an N vacancy near the interface of Si3N4 on the polar faces of Al0.25Ga0.75N, 2.3 Å into the amorphous Si3N4 from interface 2, the N face, (000-1), of Al0.25Ga0.75N against Si3N4, at a site bonded to 3 Si | HSE06 hybrid DFT (remark: one site in one model; shallow levels aren't counted; includes a wider rearrangement of the stack; the defect moves or rebonds away from this site) | stable charge with the Fermi level at the VBM of Al0.25Ga0.75N 3 e | stable charge with the Fermi level at the CBM of Al0.25Ga0.75N -1 e
an N dangling bond (backed by two Al and one Ga) near the interface of SiO2 on the polar faces of Al0.25Ga0.75N, 1.0 Å into the Al0.25Ga0.75N from interface 2, the N face, (000-1), of Al0.25Ga0.75N against SiO2 | TASK (remark: one site in one model; shallow levels aren't counted) | stable charge with the Fermi level at the VBM of Al0.25Ga0.75N 0.00 e | stable charge with the Fermi level at the CBM of Al0.25Ga0.75N -1 e